Simulation summary

- Al₃Ni [Pnma, No. 62], pair made of a nickel vacancy and interstitial carbon: PBEsol + defect scattering theory (remark: not checked against measurements; a host atom left its site as it relaxed; another form has nearly the same energy) direction-averaged residual resistivity per atomic percent in the dilute limit 44.5 μΩ cm per at.%
- Al₈Mo₃ [C2/m, No. 12], pair made of an aluminum vacancy and interstitial oxygen, Al vacancy at the 4i site, nearest neighbor Mo at 2.55 Å, β = 101°: r2SCAN + defect scattering theory (remark: not checked against measurements; only the initial slope, as a whole at.% may add far less; may not be converged with the cell's size) direction-averaged residual resistivity per atomic percent in the dilute limit 3670 μΩ cm per at.%, specific residual resistivity along the a axis (dilute limit) 2820 μΩ cm per at.%, b-axis residual resistivity per atomic percent in the dilute limit 6100 μΩ cm per at.%, c-axis residual resistivity per atomic percent in the dilute limit 2380 μΩ cm per at.%